Computed values

r²SCAN predicts that the point defect Co$_{\mathrm{Si}}$ in silicon (Si) (spin magnetic moments of 2 and 3 μB in charge states -1 and -2, respectively) (remark: one charge would lose its carrier to a band) has a total mass-weighted distortion ΔQ (-1/-2) of 1.50 amu^½ Å and a largest single-atom relaxation between charge states -1 and -2 of 0.09 Å.
r²SCAN gives Be on Hf's site in monoclinic HfO2 [P21/c] (net spin 0 μB at charge 0 and 1 μB at charge -1, in a metastable form at charge 0) (remark: it has rearranged away from the named sites; the same atoms are lower as another defect; one charge is never the lowest (negative U)) a total mass-weighted distortion ΔQ (0/-1) of 5.07 amu^½ Å and a largest single-atom relaxation between charge states 0 and -1 of 0.56 Å.